Computed values

When interstitial W in ZrSiO4 (I41/amd) is calculated with DFT (r2SCAN) (remark: this charge state isn't settled), the net atomic charge of W from Bader analysis, defect charge state +3 is 1.97 e.
We ran DFT (r2SCAN) on an interstitial W atom in ordered Sc₀.₁₂₅Al₀.₈₇₅N (Cm) (alloy with ordered site occupancies) and found that its net atomic charge of W from Bader analysis, defect charge state +6 is 2.51 e, its net atomic charge of W from Bader analysis, defect charge state +5 is 2.21 e, its net atomic charge of W from Bader analysis, defect charge state +4 is 1.81 e, its net atomic charge of W from Bader analysis, defect charge state +3 is 1.43 e, its net atomic charge of W from Bader analysis, defect charge state +1 is 0.35 e and its net atomic charge of W from Bader analysis, defect charge state 0 is -0.12 e.
When Si-site W in ordered Ge₀.₂₅Si₀.₇₅ (P-4m2) (ordered alloy, 1c site with 4 Si nearest neighbors at an average distance of 2.36 Å) is calculated with DFT (r2SCAN) (remark: may be far off, from a poor partition), the net atomic charge of W from Bader analysis, defect charge state 0 is 0.21 e and the net atomic charge of W from Bader analysis, defect charge state -1 is 0.10 e.
When Pb-site W in TiZrPb₂O₆ (R3m) (substitutional site 3a, coordination number 9 with O ligands, mean bond length at the site 2.77 Å) is calculated with DFT (r2SCAN), the net atomic charge of W from Bader analysis, defect charge state +4 is 3.01 e, the net atomic charge of W from Bader analysis, defect charge state +3 is 2.68 e, the net atomic charge of W from Bader analysis, defect charge state +2 is 2.34 e, the net atomic charge of W from Bader analysis, defect charge state 0 is 1.81 e, the net atomic charge of W from Bader analysis, defect charge state -2 is 1.04 e and the net atomic charge of W from Bader analysis, defect charge state -4 is 0.69 e.
We ran DFT (r2SCAN) on an interstitial W atom in baddeleyite (ZrO₂) and found that its net atomic charge of W from Bader analysis, defect charge state +6 is 2.98 e, its net atomic charge of W from Bader analysis, defect charge state +5 is 2.69 e, its net atomic charge of W from Bader analysis, defect charge state +4 is 2.36 e, its net atomic charge of W from Bader analysis, defect charge state +3 is 2.05 e, its net atomic charge of W from Bader analysis, defect charge state +2 is 1.71 e and its net atomic charge of W from Bader analysis, defect charge state +1 is 1.34 e.
When an interstitial W atom in rhombohedral MoS₂ is calculated with r2SCAN+rVV10, the net atomic charge of W from Bader analysis, defect charge state +2 is 1.41 e, the net atomic charge of W from Bader analysis, defect charge state +1 is 1.31 e and the net atomic charge of W from Bader analysis, defect charge state 0 is 1.25 e.
We ran DFT (r2SCAN) on substitutional W in Ge-I and found that its net atomic charge of W from Bader analysis, defect charge state 0 is 0.55 e.